First-principles data

We ran PBEsol on HSE06 geometries on the complex formed by substitutional Cu on the Zn site and a vacancy on the O sublattice in B4 zinc oxide (charge 0, spin 1/2, about Cs symmetry, nucleus: Zn with 4 O at 1.96 to 2.00 Å, 3.22 Å from the atom with the most spin, mean of 2 alike) (remark: this charge is never the stable one; not a gapped ground state in this method) and found that its ⁶⁷Zn quadrupolar coupling constant CQ is -4.17 MHz and its net spin within the atom's Voronoi cell is 0.003 electrons.
We ran r²SCAN on HSE06 geometries on the complex formed by substitutional Zn on the Al site and a vacancy on the O sublattice in alpha-alumina (charge +2, spin 1/2, about C1 symmetry, nucleus: Zn with 5 O at 1.90 to 2.01 Å, part of the defect, 2.0 Å from the atom with the most spin) and found that its ⁶⁷Zn quadrupolar coupling constant CQ is 8.34 MHz and its net spin within the atom's Voronoi cell is 0.129 electrons.
We ran r²SCAN on HSE06 geometries on the complex formed by substitutional Zn on the Ga site and substitutional Zn on the Ga site in zinc-blende gallium phosphide [F-43m, cubic] (charge -1, spin 1/2, about C2v symmetry, nucleus: Zn with 4 P at 2.35 to 2.39 Å, part of the defect, 2.39 Å from the atom with the most spin, mean of 2 alike) (remark: probably depends on the cell's size) and found that its ⁶⁷Zn quadrupolar coupling constant CQ is 9.44 MHz and its net spin within the atom's Voronoi cell is 0.031 electrons.
When F on O's site next to Zn on Sn's site in rutile SnO2 [P42/mnm] (charge 0, spin 1/2, about Cs symmetry, nucleus: Zn with 4 O at 1.97 to 2.08 Å, part of the defect, 2.3 Å from the atom with the most spin) is calculated with r²SCAN on HSE06 geometries, the ⁶⁷Zn quadrupolar coupling constant CQ is 21.8 MHz and the net spin within the atom's Voronoi cell is -0.004 electrons.
When Zn on Ga's site next to a vacancy of N in wurtzite GaN [P63mc] (charge +1, spin 1/2, about Cs symmetry, nucleus: Zn with 3 N at 1.95 to 1.96 Å, part of the defect, 3.5 Å from the atom with the most spin) is calculated with HSE06 (remark: this charge is never the stable one), the ⁶⁷Zn quadrupolar coupling constant CQ is 65.8 MHz, the η_EFG is 0.03, the net spin within the atom's Voronoi cell is 0.089 electrons, the p-orbital spin population in the atom's PAW sphere is 0.013 electrons and the atomic d spin population ρd (PAW sphere) is 0.006 electrons.
We ran DD-PBE0 on HSE06 geometries on Zn on Al's site next to Zr on Al's site in wurtzite AlN [P63mc] (charge -1, spin 1/2, about Cs symmetry, nucleus: Zn with 4 N at 1.99 to 2.06 Å, part of the defect, 2.87 Å from the atom with the most spin) (remark: the sign means little, as η is near 1) and found that its ⁶⁷Zn quadrupolar coupling constant CQ is -13.8 MHz.
When the complex formed by substitutional Li on the Zn site and a Zn antisite on the Ga site in IGZO [P2/m, monoclinic] (Ga and Zn ordered in rows, charge +1, spin 3/2, about C1 symmetry, nucleus: Zn with 5 O at 1.94 to 2.20 Å, part of the defect, 5.18 Å from the atom with the most spin) is calculated with PBEsol on HSE06 geometries (remark: the sign means little, as η is near 1), the ⁶⁷Zn quadrupolar coupling constant CQ is -11.3 MHz.
We ran PBEsol on HSE06 geometries on the complex formed by substitutional Hf on the Ga site and substitutional Zn on the Ga site in beta-gallium oxide (charge +1, spin 1/2, on the Ga site with 4 O at a mean 1.84 Å and the Ga site with 6 O at a mean 2.00 Å, about C1 symmetry, nucleus: Zn with 4 O at 1.90 to 1.98 Å, part of the defect, 1.98 Å from the atom with the most spin) and found that its ⁶⁷Zn quadrupolar coupling constant CQ is 19.0 MHz and its net spin within the atom's Voronoi cell is 0.013 electrons.
When the complex formed by substitutional Sn on the In site and substitutional Zn on the In site in bixbyite indium oxide (charge +1, spin 1/2, on the In site with 6 O at a mean 2.19 Å and the In site with 6 O at a mean 2.19 Å, about C1 symmetry, nucleus: Zn with 4 O at 2.01 to 2.15 Å, part of the defect, 2.63 Å from the atom with the most spin) is calculated with PBEsol on HSE06 geometries (remark: a lower, rearranged state exists; the sign means little, as η is near 1), the ⁶⁷Zn quadrupolar coupling constant CQ is -9.00 MHz.
When the complex formed by Bi at a substitutional site and Zn at a substitutional site in c-silicon (charge 0, spin 1/2, about Cs symmetry, nucleus: Zn with 3 Si at 2.33 to 2.44 Å and 1 Bi at 2.66 Å, part of the defect, 2.44 Å from the atom with the most spin) is calculated with DD-PBE0 on HSE06 geometries (remark: probably depends on the cell's size), the ⁶⁷Zn quadrupolar coupling constant CQ is -34.1 MHz and the net spin within the atom's Voronoi cell is 0.096 electrons.